We ran WC on Ga substituting for In in a sheet of BiInSe3 (under -0.8% of biaxial strain in its plane, 1 in 7) (remark: doubtful) and found that its electron affinity (EA) is 5.0 eV.

We ran r²SCAN on a sheet of Bi2In2As3Br3 (remark: doubtful) and found that its electron affinity (EA) is 4.9 eV.

When a (100)-oriented surface of ordered AlP₀.₆Sb₀.₄ (#119) (4.1 Å thick film) is calculated with HSE06+D3(BJ), the electron affinity (EA) is 3.5 eV.

We ran GGA-PBE on a (112̄0)-oriented surface of CuPt-type In₀.₅Ga₀.₅As (6.2 Å thick film) and found that its electron affinity (EA) is 4.5 eV.

When the (100) surface of NaLiAsPN4 (I-4) (12.4 Å film) is calculated with GGA-PBEsol, the electron affinity (EA) is 3.3 eV.

We ran TPSS on the (11-20) surface of SnGe4SeTe4 (R3m) (4.2 Å film) and found that its electron affinity (EA) is 3.9 eV.

We ran PBE+D3 on a sheet of AsSbSTe2 (R3m) (1 layer) (remark: doubtful) and found that its electron affinity (EA) is 3.9 eV.

When a (112̄0)-oriented surface of BeZn₃S₃Se (#160) (9.4 Å thick film) is calculated with GGA-PBEsol, the electron affinity (EA) is 3.5 eV.

When a sheet of r-BN (R3m) (4 layers) is calculated with MS2 (remark: doubtful), the electron affinity (EA) is 1.4 eV. In experiments on BN (cubic, F-43m), the electron affinity is -0.3 eV.

When a sheet of ordered In₀.₅Ga₀.₅Se (#164) (layer number N = 1) is calculated with PBEsol+D3(BJ) (remark: doubtful), the electron affinity (EA) is 4.5 eV.

When a sheet of ZrTi2SnS8 (Pm) (2 layers) is calculated with LDA, the electron affinity (EA) is 6.1 eV.

We ran HSE06@PBE on the (010) surface of HfSiO4 (Cmmm) (9.8 Å film) and found that its electron affinity (EA) is 5.1 eV.

We ran r²SCAN on the (10-10) surface of wurtzite AlN (P63mc) (8.1 Å film) and found that its electron affinity (EA) is 2.7 eV. As measured, AlN (wurtzite, P63mc) has an electron affinity of 1.9 eV (298 K).

When a (010)-oriented surface of ordered Mg₀.₂₅Cd₀.₇₅O (#38) (8.7 Å thick film) is calculated with GGA-PBE, the electron affinity (EA) is 5.3 eV.

We ran GGA-PBE on a (001)-oriented surface of Co₂SbAsS₂ (#4) (11.5 Å thick film) and found that its electron affinity (EA) is 4.6 eV.

We ran LDA on the (010) surface of Hf3TiO8 (Immm) (10.0 Å film) and found that its electron affinity (EA) is 5.3 eV.

We ran revPBE+D3(BJ) on a sheet of ordered In₀.₅Ga₀.₅S (#160) (layer number N = 1) (remark: doubtful) and found that its electron affinity (EA) is 4.3 eV.

When a (112̄0)-oriented surface of ordered Ga₀.₅Al₀.₅N (#166) (8.9 Å thick film) is calculated with HSE06@PBE, the electron affinity (EA) is 4.1 eV.

We ran r2SCAN+D4 on a sheet of BiSbTe₃ (#160) (2L) (remark: doubtful) and found that its electron affinity (EA) is 4.3 eV.

When a sheet of ordered GaSe₀.₅S₀.₅ (#156) (2L) is calculated with PBE+D3(BJ), the electron affinity (EA) is 3.8 eV.

We ran GGA-PBE on a (010)-oriented surface of ordered In₀.₇₅Ga₀.₂₅Sb (#8) (4.6 Å thick film) and found that its electron affinity (EA) is 3.8 eV.

We ran r²SCAN on a (100)-oriented surface of o-HfO₂ (#29) (5.2 Å thick film) and found that its electron affinity (EA) is 3.1 eV. Experiment gives HfO2 (phase not stated) an electron affinity of 2.7 eV.

When the (100) surface of Sr2MgB2O6 (C2/m) (3.9 Å film) is calculated with PBE0@PBE, the electron affinity (EA) is 0.9 eV.

We ran HSE06@PBE on a (101̄0)-oriented surface of wurtzite MgTe (#186) (8.0 Å thick film) and found that its electron affinity (EA) is 3.1 eV.